DFT results

Within PBE, Li3As2SbO6 (#12) is found to have a mean distance from the As site to its 6 nearest neighbours of 2.246 Å.
Within PBE, niobium oxide arsenate (NbAsO5) (#9) is found to have a mean distance from the As site to its 6 nearest neighbours of 2.040 Å.